{"formula": "Hf5ZnSb3", "sg": "P63/mcm", "case": "neutral Zn vacancy, 36-atom cell, from the pure elements", "xc": "DFT-PBEsol", "formation energy E_f [eV]": 1.40}
{"formula": "Ga₅Ba₅Si", "sg": "#187", "case": "Sb_Si, 1 in 4", "xc": "PET-MAD-S 1.6 (machine-learned potential)", "substitutional energy [eV]": -2.33}
{"formula": "In₃PAs₂", "sg": "#164", "xc": "DFT-PBEsol", "mean density of states in a window of roughly ±0.4 eV centred on EF [states/eV per atom]": 0.470}
{"formula": "CuAu₃", "sg": "#139", "case": "(100) facet, 7.9 Å film", "xc": "HSE12s", "remark": "doubtful: it includes the strain energy of another functional's geometry", "surface energy per unit area [J m⁻²]": 1.06}